Calculated properties

FePd2Ni6 in C2/m
functional: r2SCAN
magnetic moment per atom: 0.91 μB per atom

orthorhombic WInO4 in Cmmm
functional: optB88-vdW
density of states N(E) averaged over approximately E_F ± 0.4 eV: 0.244 states/eV per atom

tetragonal WCo8(001) surface in I4/mmm, 3.5 Å slab
functional: HSE06
largest atomic spin magnetic moment: 2.230 μ_B

trigonal MoSiGe in P3_212
functional: rSCAN
photon energy at which the absorption coefficient reaches 10 μm⁻¹: 1.099 eV
spectral reflectance at 589 nm: 52.92 %
n(193 nm): 2.299
k at 193 nm: 3.630